Crystal & Space group & Theory & net spin moment [Bohr magnetons per atom] \\
\hline
KIF4 & I4/mcm & r²SCAN & 0.00 \\